First-principles data

Compound & System & Theory & Remark & 0 K thermochemical threshold energy [eV] \\
\hline
gas-phase dissociative ionization e⁻ + SiMe3(NC4H8) → SiMe3 + NC4H8⁺ (rearranged) + 2 e⁻ & ligand: pyrrolidino & r2SCAN-D4//ωB97X-D3(BJ) & not checked against measurements & 9.06 \\
gas-phase ion-pair formation e⁻ + SiEt(OMe)3 → SiEt(OMe)2⁺ + OCH3⁻ + e⁻ & - & B2GP-PLYP-D3(BJ)//ωB97X-D3(BJ) & not checked against measurements & 9.51 \\
gas-phase dissociative ionization e⁻ + MoOCl(OMe) → MoO(OMe) + Cl⁺ + 2 e⁻ & - & CCSD(T)//ωB97X-D3(BJ) & not checked against measurements; some of this molecule's thresholds have a large triples correction & 17.17 \\
gas-phase DEA reaction Si₂H₆ + e⁻ → Si₂H₅ + H⁻ & - & CCSD(T)//ωB97X-D3(BJ) & not checked against measurements & 3.05 \\
the gas-phase ion-pair formation e⁻ + ZnCl2(py) → ZnCl(py)⁺ + Cl⁻ + e⁻ & py: pyridine & B2GP-PLYP-D3(BJ)//ωB97X-D3(BJ) & not checked against measurements & 6.75 \\
the gas-phase dissociative electron attachment e⁻ + GeBr3 → GeBr2⁻ + Br & - & ωB97M-V//ωB97X-D3(BJ) & not checked against measurements & -0.24 \\
loss of neutral Ru(O₂CH) on electron ionization of gaseous Ru(O₂CH)₂ to leave a rearranged O₂CH⁺ cation and 2 free electrons & - & r2SCAN-D4//ωB97X-D3(BJ) & not checked against measurements & 12.25 \\
gas-phase ion-pair formation e⁻ + BCl2(OiPr) → BCl(OiPr)⁺ + Cl⁻ + e⁻ & - & B2GP-PLYP-D3(BJ)//ωB97X-D3(BJ) & not checked against measurements & 7.76 \\
gas-phase dissociative electron attachment e⁻ + MePO3H2 → PO(OH)2 + CH3⁻ & parent molecule: methylphosphonic acid & ωB97M-V//ωB97X-D3(BJ) & not checked against measurements & 3.96 \\
gas-phase dissociative ionization e⁻ + nacnac → CH3NC(CH3)CHC(CH3)NCH2⁺ + H + 2 e⁻ & parent molecule: the neutral radical of the N,N'-dimethyl-2,4-pentanediiminato ligand & ωB97M-V//ωB97X-D3(BJ) & not checked against measurements & 9.50 \\
gas-phase dissociative ionization e⁻ + n-C6H14 → CH3CHCH2CH2CH2CH3⁺ + H + 2 e⁻ & parent molecule: hexane & PBE0-D3(BJ)//ωB97X-D3(BJ) & - & 10.97 \\
gas-phase dissociative electron attachment e⁻ + Hdmpd → CH3C(CH)CH3⁻ + CH3CCH2 & parent molecule: 2,4-dimethyl-1,3-pentadiene & B2GP-PLYP-D3(BJ)//ωB97X-D3(BJ) & not checked against measurements & 4.03 \\
gas-phase dissociative ionization e⁻ + Se(SiMe3) → Se⁺ + SiMe3 + 2 e⁻ & - & B2GP-PLYP-D3(BJ)//ωB97X-D3(BJ) & not checked against measurements & 13.05 \\
gas-phase ion-pair formation e⁻ + InMe2(OtBu) → InMe2⁺ + OtBu⁻ + e⁻ & - & B2GP-PLYP-D3(BJ)//ωB97X-D3(BJ) & not checked against measurements & 7.51 \\
gas-phase ion-pair formation e⁻ + n-C3F7OCH3 → CH3OCF2CFCF3⁺ (rearranged) + F⁻ + e⁻ & parent molecule: heptafluoropropyl methyl ether & ωB97M-V//ωB97X-D3(BJ) & not checked against measurements & 9.21 \\
dissociative electron attachment to gas-phase PCl yielding Cl⁻ and P & - & ωB97M-V//ωB97X-D3(BJ) & not checked against measurements & -0.15 \\
Zn(OH)⁺ + H + 2e⁻ channel in electron ionization of gaseous ZnH(OH) & - & PBE0-D3(BJ)//ωB97X-D3(BJ) & not checked against measurements & 12.04 \\
the gas-phase dissociative ionization e⁻ + ReOF2 → ReF2⁺ + O + 2 e⁻ & - & CCSD(T)//ωB97X-D3(BJ) & not checked against measurements; some of this molecule's thresholds have a large triples correction & 15.96 \\
gas-phase dissociative electron attachment e⁻ + AuMe → Au + CH3⁻ & - & ωB97M-V//ωB97X-D3(BJ) & not checked against measurements & 2.46 \\
gas-phase dissociative ionization e⁻ + AlMe2(OAc) → AlMe(OAc)⁺ + CH3 + 2 e⁻ & - & CCSD(T)//ωB97X-D3(BJ) & not checked against measurements & 9.70 \\
gas-phase dissociative electron attachment e⁻ + SnCl2(NEtMe) → SnCl(NEtMe)⁻ + Cl & - & ωB97M-V//ωB97X-D3(BJ) & not checked against measurements & 1.37 \\
dissociative ionization of gaseous SnH₂(NH₃) into SnH(NH₃) + H⁺ + 2 e⁻ by electron impact & - & PBE0-D3(BJ)//ωB97X-D3(BJ) & not checked against measurements & 16.29 \\
gas-phase dissociative electron attachment e⁻ + AlH2(iBu) → AlH2⁻ + iBu & - & ωB97M-V//ωB97X-D3(BJ) & not checked against measurements & 2.29 \\
the gas-phase dissociative ionization e⁻ + SiMe(OEt)3 → SiMe(OEt)2⁺ + OEt + 2 e⁻ & - & B2GP-PLYP-D3(BJ)//ωB97X-D3(BJ) & not checked against measurements; a structure keeps a stray imaginary mode & 10.90 \\